DFT results

formula; system; theory; remark; stable charge across the gap of Si0.75Ge0.25 [e]
O dangling bond (backed by one Si) with added F near the interface of SiO2 on Si0.75Ge0.25(001) strained to Si; d_int = 5.4 Å (in a-SiO₂, from interface #1); HISS; "one site in one model; shallow levels aren't counted; a lower structure may be missing; the passivant doesn't stay bonded at the defect; the defect moves or rebonds away from this site"; -1